When monoclinic AgPbCl3 (space group Pm, #6) is calculated with r2SCAN meta-GGA, the a-axis lattice constant is 5.645 Å, the lattice parameter b is 4.335 Å, the c-axis lattice parameter is 6.934 Å, the mass density is 4.300 g/cm³, the mean nearest-neighbor separation is 2.662 Å and the interaxial angle β in the conventional cell is 106.4 deg. We ran DFT (PBEsol) on orthorhombic Mg2Zn3S4Se (space group Imm2, #44) (remark: doubtful) and found that its hole effective mass mh* harmonically averaged over directions is 0.486 m_e. When tetragonal GaPO4 (space group I-4, #82) (uniaxially strained by +1.5% along [110], zero transverse strain) is calculated with HSE06 hybrid DFT, the mean nearest-neighbor separation is 1.575 Å, the shortest bond length from Ga to its first coordination sphere is 1.819 Å and the longest Ga–X distance (X = first-shell neighbor) is 1.819 Å. When rhombohedral CsAlC2O6 (space group R-3, #148) is calculated with r2SCAN-L (remark: doubtful), the hole effective mass mh* harmonically averaged over directions is 4.243 m_e. We ran r2SCAN meta-GGA on tetragonal LaSi2 (space group I41/amd, #141) (lattice fixed to that of YSi2) (remark: without LO-TO splitting) and found that its highest optical phonon frequency at Γ is 450 cm-1. We ran r2SCAN meta-GGA on Ba4P2FBr (space group P2/m) and found that its mean bond length between the F site and its 6 nearest neighbours is 3.283 Å. When tetragonal BeZn3Te4 (space group I-42m, #121) ((001)-plane biaxial strain: -1%) is calculated with DFT (PBEsol), the cell volume per atom is 26.0 Å³/atom. When InAlO3 (space group P21/m) is calculated with DFT-LDA, the calculated lowest direct bandgap is 2.608 eV. When trigonal RbPtO6Cl (space group P312, #149) is calculated with DFT (PBEsol), the lowest q = 0 optical phonon frequency ν_opt (minus sign if imaginary) is 65.35 cm-1, the direction-averaged optical dielectric constant is 4.984, the direction-averaged n(0) is 2.232 and the birefringence Δn (ne − no) is -0.849. We ran r2SCAN+SOC on SnGe5N8 (space group F-43m) and found that its calculated E_gap is 2.18 eV. We ran DFT-LDA on AuBiOSe (space group P4/nmm) (on the lattice of AgBiOSe) and found that its lowest q = 0 optical phonon frequency ν_opt (minus sign if imaginary) is -78.72 cm-1. We ran HSE06 hybrid DFT on orthorhombic Ta3Mn (space group Cmmm, #65) and found that its N(E) within ~0.2 eV of EF is 0.572 states/eV per atom and its average Fermi velocity is 6.332 10⁵ m/s. When BaAg2SnS2Se2 (space group C2) is calculated with r2SCAN meta-GGA (remark: without LO-TO splitting), the highest optical phonon frequency at Γ is 339 cm-1. When trigonal BaPbWO6 (space group P312, #149) (under 4 GPa pressure) is calculated with HSE06 hybrid DFT, the calculated lowest direct bandgap is 2.731 eV. When rhombohedral Y2N (space group R-3m, #166) (lattice fixed to that of In2N) is calculated with DFT (PBEsol), the N(E) within ~0.2 eV of EF is 0.989 states/eV per atom. When tetragonal Sc2RuPt (space group P4/mmm, #123) is calculated with AM05, the cell volume per atom is 16.5 Å³/atom. We ran HSE06+D3(BJ) on monoclinic TiPt2S6 (space group C2/m, #12) and found that its calculated E_gap is 1.21 eV. We ran MS-B86bl on Ge4SnSi2C (space group Pm) (remark: doubtful: it includes the strain energy of another functional's geometry) and found that its formation energy from the elements is 0.41 eV atom⁻¹. We ran r2SCAN meta-GGA on hexagonal ScPd2Zn3 (space group P6/mmm, #191) and found that its N(E) within ~0.2 eV of EF is 0.545 states/eV per atom, its direction-averaged Drude plasma frequency is 6.114 eV, its ab-plane unscreened plasma frequency is 5.438 eV, its Drude plasma energy ħω_p along the c axis is 7.279 eV, its direction-averaged ρλ is 9.512 10⁻¹⁶ Ω m² and its resistivity–mean free path product in the basal plane is 11.01 10⁻¹⁶ Ω m². We ran r2SCAN meta-GGA on rhombohedral Mg3Sc2O6 (space group R3m, #160) and found that its calculated lowest direct bandgap is 3.342 eV. We ran DFT (PBEsol) on hexagonal TiWS2Te2 (space group P-6m2, #187) and found that its largest single-site spin moment (m_max) is 0.214 μB. When cubic ScTaAl4 (space group F-43m, #216) is calculated with MS1, the cell volume per atom is 16.7 Å³/atom. We ran r2SCAN+rVV10 on orthorhombic Ni2CuAgC8N8 (space group Amm2, #38) and found that its formation energy from the elements is 0.44 eV atom⁻¹. When trigonal AcCuTeO6 (space group P312, #149) is calculated with DFT (PBEsol), the calculated E_gap is 0.37 eV.